Simulation summary

With MPB, on r²SCAN with the gap of HSE06, we obtain for AgGeSbS₃ (P2₁/c) a smallest centre-to-centre separation of a waveguide pair at λ = 1550 nm of 1158 nm.
Calculations on La3Ga5HfO14 (P321) (temperature: 300) with HSE yield a phonon thermal conductivity along c at 300 K from Boltzmann transport calculations with the HSE06 hybrid functional of 1.20 W/(m K).
Calculations on Hf₂ScN₃ (P6₃/mmc) with r²SCAN yield a mean atomic volume of 12 Å³/atom.
Calculations on NbGdO₃ (Pca2₁) with r²SCAN yield a largest atom-resolved magnetic moment of 6.83 μ_B, a magnetic polarization J of 0.00 T and an energy change from FM to the most stable non-FM ordering of -4 meV per magnetic atom.